DFT results

PET-OMat-S (machine-learned potential) run on Ag5Cl4Br (No. 139) finished: lowest zone-centre optic mode frequency (negative when imaginary) = 22.42 cm⁻¹
PBE run on MgSiSb2 (No. 166) finished: formation energy from the elements = 0.12 eV per atom
PBEsol run on AlGaNAs (No. 156), under biaxial strain of -0.8% in the (0001) plane finished: (0001) out-of-plane strain = 0.394 %
GFN1-xTB (tight binding) run on MoW2NbS8 (No. 187) finished: mean atomic volume = 17.0 A^3/atom
LDA run on Mg2H2O3, sheet, +3% biaxial strain in its plane finished: lowest zone-centre optic mode frequency (negative when imaginary) = 135.1 cm⁻¹
PBE run on wurtzite GaN (P63mc), +2.4% biaxial strain in the (11-20) plane finished: ΔE vs. the undeformed cell = 14.67 meV atom⁻¹, mean in-plane stress (negative in compression) = 8.258 GPa
EAM (force field) run on AgCu3Al (R3m) finished: bulk modulus B = 107 GPa
PBE+D3(BJ) run on SnTiS3Te (No. 156), under biaxial strain of -0.5% in the (0001) plane finished: (0001) out-of-plane strain = 0.316 %
PBEsol run on ideal β-cristobalite GeO2 (Fd-3m) (remark: doubtful) finished: hole effective mass (harmonic mean over directions) = 1.915 m_0
r2SCAN+rVV10 run on Al2Ti (No. 65), -2.4% axial strain in the [100] direction finished: theoretical band gap = 0.00 eV
LDA run on Mo3KTe3 (No. 176) finished: mean atomic volume = 24.7 A^3/atom
rVV10 run on orthorhombic SnSe (No. 62) (remark: without LO-TO splitting) finished: top zone-centre optical mode = 173 cm⁻¹
MACE-MPA-0 (machine-learned potential) run on LaY2GaO6 (P3m1) (remark: without LO-TO splitting) finished: top zone-centre optical mode = 560 cm⁻¹
vdW-DF-cx run on cubic PbTiO3 (Pm-3m) (remark: without LO-TO splitting) finished: top zone-centre optical mode = 494 cm⁻¹ [expt.: PbTiO3 (tetragonal, P4mm): highest zone-centre phonon = 794 cm⁻¹ (single crystal, A1(LO3) mode, Raman)]
PW91 run on PdCo2Fe (No. 99), under biaxial strain of +1.2% in the (110) plane finished: net spin moment = 1.66 μ_B/atom
MACE-MPA-0 (machine-learned potential) run on GaCd2AgO4 (No. 10) finished: formation energy from the elements = -1.08 eV per atom
AM05 run on LaYNb2O8 (I-4) finished: mean atomic volume = 13.1 A^3/atom
SevenNet-l3i5 (machine-learned potential) run on In2AuPtGe2 (No. 166) finished: lowest zone-centre optic mode frequency (negative when imaginary) = 24.82 cm⁻¹
PBE0 run on InSc4N5 (No. 71), +2.4% axial strain in the [001] direction finished: theoretical minimum vertical band gap = 2.513 eV
r2SCAN+rVV10 run on FeCr2O4 (Fd-3m), +2% biaxial strain in the (001) plane, other dimensions held finished: max. atomic spin moment m_s = 3.275 μB
PBE run on Ni2Co4Hf3Si6 (No. 22) finished: density of electronic states g(E) within roughly 0.4 eV on either side of the Fermi level = 0.628 states/eV per atom
MEAM (force field) run on Co3Cu (I4/mmm), +1.6% biaxial strain in the (110) plane, other dimensions held finished: ΔE vs. the undeformed cell = 7.324 meV atom⁻¹, mean in-plane stress (negative in compression) = 6.104 GPa
PBE run on SnSi2O6 (No. 21), +3% [010] uniaxial strain, lateral dimensions fixed finished: ΔE vs. the undeformed cell = 4.326 meV atom⁻¹, axial stress under uniaxial loading (tensile positive) = 2.862 GPa
r2SCAN run on double perovskite WMgSr2O6 (No. 87), under biaxial strain of +2% in the (001) plane finished: lowest zone-centre optic mode frequency (negative when imaginary) = -67.50 cm⁻¹
AM05 run on K (No. 225) finished: density of electronic states g(E) within roughly 0.2 eV on either side of the Fermi level = 0.645 states/eV per atom, ⟨v_F⟩ = 9.068 10⁵ m/s, Drude plasma energy ħω_p averaged over directions = 4.770 eV, orientation-averaged ρλ product = 20.04 10⁻¹⁶ Ω m², structural energy difference ΔE relative to the bcc phase = 26.04 meV atom⁻¹ [expt.: K (Im-3m): plasma energy = 3.94 eV (from optical plasma edge, core polarisation neglected)]
PET-OMat-S (machine-learned potential) run on NbTaN2 (No. 187), +1.5% axial strain in the [11-20] direction finished: mean atomic volume = 11.1 A^3/atom
PBEsol run on Hf2Si3C5 (P3m1), +3% biaxial strain in the (11-20) plane, other dimensions held finished: theoretical band gap = 0.99 eV
PBE run on Pb2SnSe2Te (No. 71) finished: theoretical band gap = 0.00 eV
PBEsol run on GeBi2S2Te2, sheet finished: cell parameter a = 4.083 Å, average nearest-neighbour interatomic distance = 2.828 Å, z_max − z_min of the atomic positions = 10.69 Å, shortest S–neighbor distance in the first coordination shell = 2.546 Å, longest S–neighbour distance in the first coordination sphere = 2.729 Å
PBEsol run on Rh4SbAs (No. 166) finished: cell parameter a = 4.117 Å, c-axis lattice parameter = 20.21 Å, mass per unit volume = 10.22 g/cm³, average nearest-neighbour interatomic distance = 2.468 Å
PBE run on AlInZn3O6 (No. 160) finished: mean atomic volume = 11.9 A^3/atom
PBEsol run on Cd2RhMn (No. 225) finished: net spin moment = 0.93 μ_B/atom